- AgGaIrTi (space group #216), in the unit cell of TiIrCuGa: DFT-PBEsol density of states within about 0.2 eV of the Fermi level 0.809 states/eV per atom, mean Fermi velocity 2.920 10⁵ m/s, Drude plasma energy (mean over directions) 3.957 eV, resistivity times mean free path, ρλ (mean over directions) 10.41 10⁻¹⁶ Ω m²
- ordered ZnSe$_{0.8}$Te$_{0.2}$ (space group #44): DFT-r2SCAN mean electron mass 0.12 m_e
- Ba$_2$LiNS (space group #123): DFT-HSE06 (remark: doubtful) theoretical smallest direct gap 0.791 eV
- SrSi (space group Pnma): r2SCAN+rVV10 theoretical band gap 0.00 eV
- GeHfSi$_3$W (space group #99): DFT-PBEsol bulk modulus 174 GPa
- ordered ZnIn$_{0.5}$Ga$_{1.5}$O$_4$ (space group #166): DFT-PBEsol long-wavelength refractive index (mean over directions) 2.102, birefringence (extraordinary less ordinary index) 0.035
- ordered BeZnS$_{1.75}$Se$_{0.25}$ (space group #156): MN15 theoretical smallest direct gap 5.667 eV
- GaSiTi (space group #63), 12 GPa: DFT-PBEsol density of states within about 0.2 eV of the Fermi level 0.464 states/eV per atom
- AuCoCu (space group #156), +3% (11$\bar{2}$0) biaxial strain: DFT-r2SCAN volume 14.3 Å³/atom
- Bi$_2$S$_3$SbSc$_6$ (space group #12), uniaxial strain ∥ [010]: -0.8%: DFT-r2SCAN theoretical band gap 0.00 eV
- NbNi$_2$TiZn$_2$ (space group #164), uniaxial strain ∥ [1$\bar{1}$00]: -2%: rMS-RPBEl density of states within about 0.2 eV of the Fermi level 0.429 states/eV per atom
- CaCu2SiAs (space group I4mm), on the lattice of CaPd2SiAs: DFT-r2SCAN resistivity from phonons at 300 K (in the basal plane) 18.49 μΩ cm, resistivity from phonons at 300 K (along c) 19.76 μΩ cm, electron-phonon coupling constant λ 0.314, electrons' mean free path at 300 K 10.94 nm
- AsInO$_4$ (space group #63): PET-OMAD-S (machine-learned potential) bulk modulus 78 GPa
- Mo$_2$RhV (space group #123), in the unit cell of Ta$_2$VRh: rSCAN theoretical band gap 0.00 eV
- AlCo$_2$NiPt$_2$ (space group #99): MACE-MPA-0 (machine-learned potential) lowest optical phonon at the zone centre (negative if imaginary) 71.46 cm⁻¹
- ordered CuIn$_{0.5}$Ga$_{0.5}$Te$_2$ (space group #121): N12 (remark: without LO-TO splitting) top optical phonon 212 cm-1
- BePbSnTe$_3$ (space group #44): HSEsol volume 27.9 Å³/atom
- BaMnSb (space group #129): DFT-r2SCAN (remark: not the ground state) energy of formation -0.68 eV/atom
- Pt$_2$S$_3$Se$_3$Ta (space group #156), uniaxial strain ∥ [1$\bar{1}$00]: -2.4%: r2SCAN+D3(BJ) density of states within about 0.2 eV of the Fermi level 0.228 states/eV per atom, energy relative to the unstrained cell 4.892 meV/atom, uniaxial stress, positive in tension -3.167 GPa
- In4NSbPAs (space group Cm), +1.5% uniaxial strain along [010]: HISS+SOC energy relative to the unstrained cell 1.691 meV/atom, uniaxial stress, positive in tension 1.536 GPa
- Ag$_4$CuPd (space group #47): SevenNet-0 (machine-learned potential) (remark: without LO-TO splitting) top optical phonon 175 cm-1
- As$_2$C$_2$HfTa$_3$ (space group #156): OFR2 (remark: doubtful: it includes the strain energy of another functional's geometry) energy of formation -0.81 eV/atom
- PoGa2Te4 (space group I4/m): DFT-PBEsol theoretical smallest direct gap 0.884 eV
- Cd$_2$O$_3$Zn (space group #9), 2.5 GPa: DFT-PBEsol (remark: without LO-TO splitting) top optical phonon 521 cm-1